With r²SCAN shifted to the HSE06 gap+SOC, we obtain for YBi(PO4)2 (I-4m2, #119) a refractive index at 589 nm (across c) of 1.88 and a refractive index at 589 nm (along c) of 1.97. Calculations on Bi2Sn2Te2S3 (P-3m1, #164) with r²SCAN+rVV10 shifted to the HSE06 gap yield a refractive index at 589 nm (across c) of 6.06 and a refractive index at 589 nm (along c) of 5.61. Calculations on BaPr2NiO5 (Immm) with r²SCAN+U shifted to the HSE06 gap yield a refractive index at 589 nm (along a) of 2.10, a refractive index at 589 nm (along b) of 2.08 and a refractive index at 589 nm (along c) of 2.13. Calculations on BiSe2 (C2/m, #12) with r²SCAN shifted to the HSE06 gap+SOC yield a refractive index at 589 nm (along b) of 3.69, a refractive index at 589 nm (nearly perpendicular to the ab plane) of 4.45 and a refractive index at 589 nm (at 5° from a) of 5.62. Calculations on Tl3Pr2AcS6 (C2/m) with r²SCAN+rVV10 shifted to the HSE06 gap yield a refractive index at 589 nm (along a) of 2.70, a refractive index at 589 nm (along b) of 2.70 and a refractive index at 589 nm (perpendicular to the ab plane) of 2.72. With r²SCAN+U shifted to the HSE06 gap, we obtain for manganite (MnO(OH)) a refractive index at 589 nm (along b) of 2.03, a refractive index at 589 nm (at 26° from a) of 2.18 and a refractive index at 589 nm (at 50° from c) of 2.31. When it is measured, the refractive index is 2.24 (manganite, at 589 nm, anisotropic crystal). Calculations on C2H6N4NaO4P (C2/c, #15) with r²SCAN+rVV10 shifted to the HSE06 gap yield a refractive index at 589 nm (at 5° from a) of 1.59, a refractive index at 589 nm (along b) of 1.60 and a refractive index at 589 nm (nearly perpendicular to the ab plane) of 1.68. Calculations on C15H10Br2O (P-1, #2) with r²SCAN+rVV10 shifted to the HSE06 gap yield a refractive index at 589 nm (at 40° from b) of 1.77, a refractive index at 589 nm (at 33° from a) of 1.87 and a refractive index at 589 nm (at 47° from c) of 1.94. With r²SCAN shifted to the HSE06 gap+SOC, we obtain for Ag2HgSnTe3S (Cm, #8) a refractive index at 589 nm (at 18° from a) of 2.92, a refractive index at 589 nm (at 17° from c) of 3.27 and a refractive index at 589 nm (along b) of 3.22. With r²SCAN+U+rVV10 shifted to the HSE06 gap, we obtain for Cs2WBr4Cl2 (C2/m) a refractive index at 589 nm (at 15° from a) of 2.11, a refractive index at 589 nm (at 15° from b) of 2.17 and a refractive index at 589 nm (along c) of 2.27. With r²SCAN+rVV10 shifted to the HSE06 gap, we obtain for GaTaBr6 (C2/m, #12) a refractive index at 589 nm (at 54° from a) of 0.96, a refractive index at 589 nm (along b) of 2.38 and a refractive index at 589 nm (at 36° from c) of 2.63. With r²SCAN+U+rVV10 shifted to the HSE06 gap, we obtain for Al2VBr8 (C2/c, #15) a refractive index at 589 nm (perpendicular to the bc plane) of 1.83, a refractive index at 589 nm (along b) of 1.85 and a refractive index at 589 nm (along c) of 1.87. Calculations on C12H8N4O9 (P-1) with r²SCAN+rVV10 shifted to the HSE06 gap yield a refractive index at 589 nm (at 43° from b) of 1.70, a refractive index at 589 nm (at 39° from a) of 1.97 and a refractive index at 589 nm (at 37° from c) of 2.23. Calculations on TbCrO3 (Pnma) with r²SCAN+U shifted to the HSE06 gap yield a refractive index at 589 nm (along a) of 2.16, a refractive index at 589 nm (along b) of 2.13 and a refractive index at 589 nm (along c) of 2.15. Calculations on NbSe2Cl2 (P-1, #2) with r²SCAN+rVV10 shifted to the HSE06 gap yield a refractive index at 589 nm (at 20° from c) of 2.62, a refractive index at 589 nm (at 10° from a) of 2.79 and a refractive index at 589 nm (at 28° from b) of 2.96. Calculations on Ba3SrOs2O9 (P-3m1, #164) with r²SCAN shifted to the HSE06 gap yield a refractive index at 589 nm (across c) of 2.65 and a refractive index at 589 nm (along c) of 2.64.